Relaxed structures from a DFT study of the reaction SiH2I2* → SiHI2* + H* on Si-terminated PtSi(011) (axes b < a < c) precovered with 6.3 Cl per nm²

They can include metastable forms and reference structures, such as a clean host or a free molecule. Learned potentials proposed many of the starting structures, and made any amorphous part.

A slab (Cl10Pt48Si48), relaxed in rev-vdW-DF2 with the first 48 atoms held:
106
Lattice="13.2958 0 0 -5.9615 11.8844 0 0 0 27.5" pbc="T T F"
Si 6.135 1.099 6
Si 12.101 1.52 6
Si 1.321 4.07 6
Si 7.286 4.491 6
Si -3.494 7.041 6
Si 2.472 7.462 6
Si 4.988 10.012 6
Si -2.342 10.433 6
Pt 3.877 0.831 6.859
Pt 8.06 2.352 6.859
Pt -0.938 3.802 6.859
Pt 3.245 5.323 6.859
Pt 7.544 6.773 6.859
Pt -1.569 8.294 6.859
Pt 2.729 9.744 6.859
Pt 6.912 11.265 6.859
Pt 10.164 0.376 7.21
Pt 1.167 1.826 7.21
Pt 5.35 3.347 7.21
Pt 9.648 4.797 7.21
Pt 0.535 6.318 7.21
Pt 4.834 7.768 7.21
Pt -4.279 9.289 7.21
Pt 0.019 10.739 7.21
Si 7.906 0.108 8.069
Si 10.422 2.658 8.069
Si 3.091 3.079 8.069
Si 5.607 5.629 8.069
Si -1.723 6.051 8.069
Si 0.793 8.601 8.069
Si 6.758 9.022 8.069
Si -4.021 11.572 8.069
Si 4.608 0.151 9.099
Si 7.124 2.701 9.099
Si -0.206 3.122 9.099
Si 2.31 5.672 9.099
Si 8.275 6.093 9.099
Si -2.505 8.643 9.099
Si 3.461 9.065 9.099
Si 5.977 11.615 9.099
Pt 0.567 0.984 9.958
Pt 4.866 2.433 9.958
Pt 9.049 3.955 9.958
Pt 0.051 5.405 9.958
Pt 4.234 6.926 9.958
Pt 8.533 8.376 9.958
Pt -0.58 9.897 9.958
Pt 3.719 11.347 9.958
Pt 6.946 0.468 10.305
Pt 11.182 1.973 10.287
Pt 2.133 3.425 10.27
Pt 6.368 4.928 10.274
Pt -2.66 6.433 10.278
Pt 1.534 7.91 10.312
Pt 5.787 9.387 10.27
Pt -3.273 10.862 10.262
Si 2.861 1.285 11.07
Si 8.938 1.654 11.094
Si -1.93 4.274 11.122
Si 4.123 4.625 11.069
Si 6.525 7.244 11.082
Si 1.698 10.207 11.11
Si 7.779 10.565 11.079
Si -0.701 7.594 11.183
Si 0.73 4.513 12.186
Si -1.61 10.147 12.22
Si -0.461 1.212 12.297
Si 5.526 1.638 12.286
Si 7.982 4.182 12.267
Si 3.193 7.161 12.257
Si 9.21 7.568 12.271
Si 4.401 10.56 12.287
Pt 9.962 5.32 12.888
Pt 0.811 6.741 12.981
Pt -3.943 9.867 13.047
Pt 10.511 0.994 13.063
Pt 1.541 2.362 13.056
Pt 5.669 3.946 13.072
Pt 5.2 8.33 13.058
Pt 0.372 11.315 13.114
Pt 3.571 0.429 13.165
Pt 7.824 1.922 13.176
Pt 3.018 4.865 13.153
Pt 7.226 6.373 13.177
Pt 2.482 9.398 13.167
Pt 6.688 10.8 13.176
Pt -1.204 3.437 13.271
Pt -1.717 7.991 13.308
Si 1.298 0.143 14.118
Si 3.793 2.72 14.115
Si 9.807 3.171 14.106
Si 4.948 6.113 14.108
Si 7.473 8.651 14.11
Si 2.643 11.677 14.119
Si -0.506 5.417 14.485
Si -0.282 9.521 14.53
Cl -2.018 6.56 15.567
Cl 1.335 8.534 15.56
Cl 0.935 0.331 16.14
Cl 4.13 2.462 16.134
Cl 9.333 3.437 16.1
Cl 0.617 4.774 16.117
Cl 4.517 6.32 16.119
Cl 7.853 8.375 16.123
Cl 3.031 11.51 16.141
Cl -1.376 10.202 16.162
